When Ti3Se (space group I-4, #82) is calculated with DFT (r2SCAN), the E_form is -0.7 eV/atom.
We ran DFT (r2SCAN) on Nd10In3Te3 (space group P-62m) and found that its crystallographic density Dx is 7.18 g/cm³, its energy relative to competing phases is 21 meV atom⁻¹ and its N(EF) is 0.71 per eV per atom.